Simulation summary

Within HSE06, Mg3Ga2P4 (R-3m) is found to have a calculated band gap of 0.4 eV.
CaY4Sb4Te (I4/m) was studied in r²SCAN, where its calculated band gap equals 0.0 eV.